Computed values

With DFT-r2SCAN, we obtain for CTa2Ti in Cmmm a mass density of 11.60 g/cm3, an energy relative to the most stable decomposition products of 160 meV per atom, a cohesive energy Ec of 7.45 eV atom⁻¹ and an electronic density of states at the Fermi level N(EF) of 0.59 per eV per atom.